AM05 run on Al₂Se₅ (space group I4/m, No. 87) (remark: without LO-TO splitting) finished: highest zone-center phonon frequency = 401 cm⁻¹